Bi_Se in free-standing puckered monolayer SnSe / r2SCAN+rVV10 with spin–orbit coupling (remark: an unsure charge correction; such values missed their lab check) / charge-state transition level (2+/1+) referenced to the VBM: -0.22 eV / charge-state transition level (2+/1+) under the CBM: 1.52 eV / defect level ε(+2/+1) with respect to the vacuum level: -4.86 eV
a shorted capacitor of polar (Pca21) ZrO2 (111) between Cu(111) electrodes, 6 cation planes thick, fcc Cu strained to fit the film, abrupt single-domain model, polarization counted from cubic fluorite, at the interface that the polarization points away from / r2SCAN+rVV10 (remark: not checked against measurements; the electrode is strained by up to 5.3%) / vertical distance between the outermost film cations and the electrode's surface plane: 2.97 Å / buckling of the first electrode layer: 0.40 Å / areal Bader charge density of the nearer half of the electrode: 1.17 e/nm² / average atoms-in-molecules (AIM) charge q(O) of the film's outermost oxygen: -1.29 e / signed distance from the film's outermost cation plane to its outermost oxygen atom (outward positive): 1.22 Å
gaseous EtOH, name: ethanol / binary-encounter-Bethe (BEB) theory on Hartree-Fock orbitals with an ωB97M-V threshold / maximum total electron ionization cross section σ_max: 7.29 Å²
bare Ru(0001), TiI4 adsorbed, 1.01 nm² cell, gas at 10 Pa / transition-state theory on rev-vdW-DF2//r2SCAN+rVV10 (remark: this method missed its lab check on desorption) / log10 of the equilibrium fractional coverage of the molecular (non-dissociated) precursor state at 250 °C, ignoring its reactions: 0.0